Computed values

InSiHS (P-3m1) | r²SCAN+rVV10 | net spin moment: 0.0 Bohr magnetons per atom
cubic TiFeRu<sub>2</sub> (Fm-3m) | r2SCAN (remark: the magnetic order is undecided) | largest atom-resolved magnetic moment: 3.32 Bohr magnetons | spontaneous magnetization: 0.87 T | magnitude of the spin polarization at the Fermi level: 77 % | energy of the lowest non-ferromagnetic order relative to the ferromagnetic state: 4 meV per magnetic atom
orthorhombic Li<sub>4</sub>Ba<sub>3</sub>Sb<sub>4</sub> (Immm) | r2SCAN | E<sub>form</sub>: -1.1 eV/atom
InAlS3 (Cc) | HSE06+D3 | atomic volume: 23 Å³/atom